Simulation summary

PBEsol gives AgGeSiP3 (Cm) a D(E) averaged from about 0.4 eV below to about 0.4 eV above EF of 0.144 states/eV per atom.
PBEsol gives Zn substituting for In in Ni3InN (Pm-3m) (1 in 8) a D(E) averaged from about 0.4 eV below to about 0.4 eV above EF of 0.496 states/eV per atom.
HSE06 gives a neutral platinum-on-copper antisite in PtAgCuAl9 (P4mm) (48-atom simulation cell) a D(E) averaged from about 0.4 eV below to about 0.4 eV above EF of 0.252 states/eV per atom.
PBEsol predicts that a neutral hafnium vacancy defect in Hf2ZrInC (P4/mmm) (30-atom simulation cell) has a D(E) averaged from about 0.4 eV below to about 0.4 eV above EF of 0.499 states/eV per atom.
HSE06 predicts that HfTa3 (P4/mmm) has a D(E) averaged from about 0.4 eV below to about 0.4 eV above EF of 1.212 states/eV per atom, a Voigt–Reuss–Hill shear modulus of 45.07 GPa, a VRH Young's modulus of 124.4 GPa, a mixing energy relative to Ta and Hf in the Im-3m structure of 92.04 meV atom⁻¹, a Poisson's ratio νH in the Hill approximation of 0.380 and a polycrystalline longitudinal sound velocity of 3.838 km/s.
SG4 predicts that a germanium dopant on an aluminum site (next to 4 Ag and 8 Al) in NiAgAl3 (I4mm) (on 1 of 15 sublattice sites) has a D(E) averaged from about 0.4 eV below to about 0.4 eV above EF of 0.409 states/eV per atom.
PBEsol predicts that a neutral tantalum interstitial in Ta4SnC2As (P-6m2) (32-atom simulation cell) has a D(E) averaged from about 0.4 eV below to about 0.4 eV above EF of 0.356 states/eV per atom.
optB88-vdW predicts that MnNi3 (P63/mmc) has a D(E) averaged from about 0.4 eV below to about 0.4 eV above EF of 1.361 states/eV per atom, a spin polarization near EF of 8.97 % and a maximum spin magnetic moment on a single atom of 3.010 μ_B. When MnNi3 (Pm-3m) is measured, the ordered moment is 3.2 μB (for Mn, ordered alloy).
PBEsol gives a neutral zirconium vacancy defect in ZrWN (P4/nmm) (24-atom simulation cell) a D(E) averaged from about 0.4 eV below to about 0.4 eV above EF of 0.790 states/eV per atom.
LDA gives a cadmium dopant on an aluminum site (next to 6 Al, 4 Ni and 4 Ru) in RuRhNiAl3 (P4mm) (on 1 of 12 sublattice sites) a D(E) averaged from about 0.4 eV below to about 0.4 eV above EF of 0.365 states/eV per atom.
PBEsol predicts that a cadmium dopant on a gold site in Ba2AuZn3 (Fmmm) (on 1 of 4 sublattice sites) has a D(E) averaged from about 0.4 eV below to about 0.4 eV above EF of 0.705 states/eV per atom.
HSE06 gives Ge (C2/m) a D(E) averaged from about 0.4 eV below to about 0.4 eV above EF of 0.400 states/eV per atom.